When Au2In2Se3S (Pm) is calculated with PBEsol+D3(BJ) (remark: doubtful: it relaxed to a cell whose proportions differ from the given one's by over 8%), the hole effective mass (harmonic mean over directions) is 0.342 m_0.
We ran r²SCAN on TiCuIn (#194) and found that its V/N is 16.5 Å³ per atom.
When Ag₂InSn (#38) is calculated with HISS, the electronic DOS in a window of about ±0.2 eV centered on the Fermi energy is 0.242 states/eV per atom and the avg. Fermi velocity vF is 11.18 10⁵ m/s.
When CuSnSb (Pmn21) is calculated with PBEsol, the electronic DOS in a window of about ±0.2 eV centered on the Fermi energy is 0.397 states/eV per atom, the directionally averaged bare plasma frequency is 6.039 eV and the mean ρ0 × λ over crystal directions is 12.51 10⁻¹⁶ Ω m².